DFT results

formula & symmetry & system & method & result & experimental value \\
\hline
tetragonal NbSr₂O₄ & I4/mmm, tetragonal & - & DFT (PBEsol) & calculated density 5.50 g cm⁻³; decomposition energy (negative if stable) 27 meV per atom; density of states at the Fermi level 0.36 per eV per atom & - \\
triclinic Nb₃FeBi₆O₁₈ & P1, triclinic & - & DFT (r2SCAN) & calculated density 8.13 g cm⁻³; decomposition energy (negative if stable) 1 meV per atom; energy of cohesion 5.15 eV/atom & - \\
Bi2O2Se & I4/mmm & - & DFT (r2SCAN) & calculated density 9.42 g cm⁻³; decomposition energy (negative if stable) -49 meV per atom; energy of cohesion 3.58 eV/atom & - \\
L-Mg₂NF & - & - & r2SCAN+rVV10 & calculated density 3.12 g cm⁻³; decomposition energy (negative if stable) 1 meV per atom; energy of cohesion 4.39 eV/atom & density 3.07 g/cm³ (tetragonal, X-ray density, powder X-ray diffraction) \\
cubic PdSc₂ & Fd-3m, cubic & - & r2SCAN+rVV10 & calculated density 5.47 g cm⁻³; decomposition energy (negative if stable) -51 meV per atom; energy of cohesion 4.95 eV/atom; density of states at the Fermi level 0.72 per eV per atom & - \\
tetragonal Cr₂Si & I4/mcm, tetragonal & spin-paired calculation & DFT (r2SCAN) & calculated density 6.22 g cm⁻³; energy of cohesion 3.83 eV/atom; density of states at the Fermi level 1.019 per eV per atom & - \\
hexagonal TaLiO₂ & P6₃/mmc, hexagonal & - & r2SCAN+D4 & calculated density 9.70 g cm⁻³; decomposition energy (negative if stable) -35 meV per atom & - \\
orthorhombic Cu₄Ba₃As₄ & Immm, orthorhombic & - & DFT (r2SCAN) & calculated density 6.62 g cm⁻³; decomposition energy (negative if stable) 141 meV per atom; energy of cohesion 3.65 eV/atom; density of states at the Fermi level 0.13 per eV per atom & - \\